Calculated properties

Compound  Symmetry  Case  Method  Remark  Result
Ag4Cu  I4/m  (101) slab, 10.0 Å thick film  DFT-PBEsol  -  γ_surf 1.3 J/m²
Zr2Zn3  P4/mbm  -  DFT-PBEsol  -  ΔEf -0.3 eV/atom
TlSe-type KInS2  I4/mcm  (101) slab, 12.6 Å thick film  MGGAC  -  ionization potential 5.1 eV
V5Mo4Rh  P4/mmm  (110) slab, 8.6 Å thick film  DFT-r2SCAN  -  D(E) averaged from about 0.2 eV below to about 0.2 eV above EF 0.923 states/eV per atom
CaPtP  Pmc21  (110) slab, 3.8 Å thick film  DFT-HSE06  -  electron affinity χ 1.8 eV
TaOsSb  F-43m  (110) slab, 13.1 Å thick film  DFT (LDA)  -  theoretical band gap Eg 0.0 eV
MgVN2  R-3m  (11-20) slab, 8.7 Å thick film  SCAN+rVV10  -  vacuum work function 3.5 eV
Y2ZrN3  I4/mmm  neutral O interstitial, 30-atom cell, from the pure elements  DFT-PBEsol  -  E_form -1.1 eV
dicopper telluride  Cmcm  neutral missing Cu atom (VCu) (11-fold site), 36-atom supercell  rVV10  -  D(E) averaged from about 0.4 eV below to about 0.4 eV above EF 0.459 states/eV per atom
MgHfFe4  F-43m  Mn substituting for Fe, 1 in 16  PBEsol+DMFT  -  largest long-lived d-shell local moment in the paramagnetic state 1.350 Bohr magnetons; max. instantaneous d moment 2.377 Bohr magnetons
InGa5Sb6  P3m1  neutral Sb vacancy (site 1 of 6), 36-atom cell, from the pure elements  DFT (LDA)  doubtful: it includes the strain energy of another functional's geometry  E_form 3.1 eV
Ca3Zn8In3  C2/m  Cd dopant on an In site (CdIn) (8-fold site), 1-in-6 replacement  HISS  -  D(E) averaged from about 0.4 eV below to about 0.4 eV above EF 0.296 states/eV per atom
Ti3MoC3N  R3m  (11-20) slab, 7.6 Å thick film  DFT (LDA)  -  D(E) averaged from about 0.2 eV below to about 0.2 eV above EF 0.416 states/eV per atom
anti-ThCr2Si2-type La2BiO2  -  Se dopant on an O site (SeO), 1-in-10 replacement  r²SCAN+rVV10  -  D(E) averaged from about 0.4 eV below to about 0.4 eV above EF 0.185 states/eV per atom
Al3PAsSb  P3m1  -  DFT-r2SCAN  -  a-axis lattice constant 4.081 Å; lattice constant c 20.07 Å
BaH2TeO2F4  Pmn21  (100) slab, 12.3 Å thick film  rMS-RPBEl  doubtful: it includes the strain energy of another functional's geometry  γ_surf 0.1 J/m²
ordered Ba2.5Sr2.5Mg  C2/m  neutral missing Mg atom (VMg), relative to the pure elements, supercell of 36 atoms  DFT-HSE06  doubtful: it includes the strain energy of another functional's geometry  E_form 0.6 eV
BaNi2SnSb  P4/nmm  Mg substituting for Sn, 25% Mg  DFT-r2SCAN  -  D(E) averaged from about 0.4 eV below to about 0.4 eV above EF 0.737 states/eV per atom
MgSn2  C2/m  (110) surface, 12.3 Å film  DFT (LDA)  -  D(E) averaged from about 0.2 eV below to about 0.2 eV above EF 0.436 states/eV per atom
CoC4N2H4Cl2  -  neutral C-on-Cl antisite in a sheet, 26-atom cell  DFT-r2SCAN  doubtful  ionization potential 4.8 eV
ordered Mg0.25Zn0.75Se0.5Te0.5  Cm  P dopant on a Te site (PTe) (next to 2 Mg and 2 Zn), 12.5% P doping  DFT-PBEsol  -  theoretical largest eigenvalue gap in the neighborhood of the Fermi level 0.463 eV; theoretical E_LUMO − E_HOMO 0.000 eV
LiF2H  R-3m  O dopant on a F site (OF), 1-in-16 replacement  DFT-r2SCAN  doubtful: two programs disagree under PBEsol  highest spin moment of any atom 0.736 Bohr magnetons
ordered Hg0.25Zn0.75S0.25Te0.75  Amm2  (010) slab, 12.7 Å thick film  HISS  -  theoretical minimum direct band gap 1.289 eV
YAlSi2  P-3m1  (10-11) slab, 10.1 Å thick film  DFT-HSE06  -  D(E) averaged from about 0.2 eV below to about 0.2 eV above EF 0.375 states/eV per atom